DFT results

## wurtzite GaN [P63mc], Al on Ga's site next to interstitial N, charge +1, spin 1, about Cs symmetry, nucleus: Ga with 4 N at 1.90 to 1.96 Å, 1.96 Å from the atom with the most spin, mean of 2 alike
PBEsol on HSE06 geometries results
quadrupole coupling eQVzz/h of ⁶⁹Ga: 44.9 MHz
net spin on the atom (in its Voronoi cell): 0.036 electrons

## β-Ga2O3, complex formed by a vacant Ga site and a N atom occupying an O lattice site (Va_Ga–N_O), charge -1, spin 1/2, on the Ga site with 4 O at a mean 1.84 Å and the O site with 3 Ga at a mean 1.87 Å, about C1 symmetry, nucleus: Ga with 5 O at 1.89 to 2.05 Å, 3.69 Å from the atom with the most spin
HSE results
remark: this charge is never the stable one
quadrupole coupling eQVzz/h of ⁶⁹Ga: 22.9 MHz
field-gradient asymmetry η: 0.80
net spin on the atom (in its Voronoi cell): 0.006 electrons
net s spin on the atom (in its PAW sphere): 0.001 electrons
net p spin on the atom (in its PAW sphere): 0.002 electrons
net d spin on the atom (in its PAW sphere): 0.001 electrons